DFT results

MS2 gives TaPd2 in Immm (+3.6% biaxial strain in the (001) plane, other dimensions held) a computed band gap of 0.0 eV.
DFT-HSE06 predicts that In2AlP2Sb in P3m1 (on the lattice of In2GaP2Sb) (remark: without LO-TO splitting) has a highest zone-center phonon of 358 cm-1.
MACE-MPA-0 (machine-learned potential) predicts that TiCrMo in Imma has a formation energy of 0.0 eV/atom.
DFT-HSE06 predicts that CdSnSiO5 in C2/c (-2.4% uniaxial strain along [001], other dimensions held) has a computed band gap of 4.3 eV.
DFT-PBEsol gives In3Ga2B2N7 in R3m a lowest optical phonon at the zone centre (negative if imaginary) of -107.1 cm⁻¹.
DFT-r2SCAN gives Sc2AlIn3Se6 in Cm (remark: doubtful: the cells may differ in a second way, such as a distortion that only some of them made, so their differences needn't come from the stated change) a bulk modulus of 20 GPa.
mBJ gives magnesium metagermanate in P2_1/m an electron effective mass of 0.50 m_e.
DFT-PBEsol gives Mg2Zn2Se3Te in R3m a formation energy of -0.9 eV/atom.
DFT-HSE06 predicts that La2S2Te in Immm has a volume of 36 Å³/atom.
DFT-r2SCAN gives ScHfZnGa in P4mm (remark: doubtful) a Drude plasma energy (in the basal plane) of 2.325 eV.
DFT-PBEsol gives NbO in Pm-3m (+3% biaxial strain in the (110) plane) a density of states within about 0.2 eV of the Fermi level of 0.425 states/eV per atom, an energy relative to the unstrained cell of 32.09 meV/atom and a mean in-plane stress, positive in tension of 13.40 GPa.
SevenNet-l3i5 (machine-learned potential) predicts that CdBe3Se3Te in R3m has a lowest optical phonon at the zone centre (negative if imaginary) of 68.04 cm⁻¹.